GGA-PBEsol predicts that Ta9C5 (R-3m) has a calculated density of 15.12 g/cm³, a formation energy ΔEcp relative to the most competing phases of 23 meV/atom and an electronic DOS g(EF) of 0.29 per eV per atom.